First-principles data

formula, symmetry, case, functional, remark, result
monoclinic Ga₂O₃, -, "F_{O}-Be_{Ga} complex, most stable configuration of each charge state", DD-r²SCAN, the supercell may bias an open shell's anisotropy; not checked against measurements, "slope of the formation energy with tensile biaxial strain in the (001) plane (charge +1, Fermi level at the valence band top) 51 meV/%; slope of the formation energy with tensile strain under uniaxial stress along [100] (charge +1, Fermi level at the valence band top) -3 meV/%"
ferroelectric orthorhombic HfO₂, -, "Hᵢ-Ti_{Hf} complex, most stable configuration of each charge state", HSE06 hybrid DFT, the supercell may bias an open shell's anisotropy; not checked against measurements, slope of the formation energy with tensile biaxial strain in the (001) plane (charge 0) 25 meV/%; slope of the formation energy with tensile strain under uniaxial stress along [100] (charge 0) 7 meV/%
bixbyite In₂O₃, -, "Mo_{In}-Ga_{In} complex, most stable configuration of each charge state", HSE06 hybrid DFT, the supercell may bias an open shell's anisotropy; not checked against measurements, "slope of the formation energy with tensile biaxial strain in the (001) plane (charge +1, Fermi level at the valence band top, minimum over orientations) 124 meV/%; slope of the formation energy with tensile biaxial strain in the (001) plane (charge +1, Fermi level at the valence band top, maximum over orientations) 141 meV/%; slope of the formation energy with tensile strain under uniaxial stress along [110] (charge +1, Fermi level at the valence band top, minimum over orientations) 31 meV/%; slope of the formation energy with tensile strain under uniaxial stress along [110] (charge +1, Fermi level at the valence band top, maximum over orientations) 60 meV/%"
quartz (SiO₂), P3₂21, "N_{O}-Mg_{Si} complex, most stable configuration of each charge state", DD-r²SCAN, the supercell may bias an open shell's anisotropy; depends on the cell's size; not checked against measurements, "slope of the formation energy with tensile biaxial strain in the (001) plane (charge +1, Fermi level at the valence band top) -15 meV/%; slope of the formation energy with tensile strain under uniaxial stress along [100] (charge +1, Fermi level at the valence band top, minimum over orientations) -16 meV/%; slope of the formation energy with tensile strain under uniaxial stress along [100] (charge +1, Fermi level at the valence band top, maximum over orientations) 1 meV/%"
alpha-Al₂O₃, -, "vanadium substitutional on aluminum, most stable configuration of each charge state", HSE06 hybrid DFT, the supercell may bias an open shell's anisotropy; not checked against measurements, slope of the formation energy with tensile biaxial strain in the (001) plane (charge 0) -115 meV/%; slope of the formation energy with tensile strain under uniaxial stress along [100] (charge 0) -40 meV/%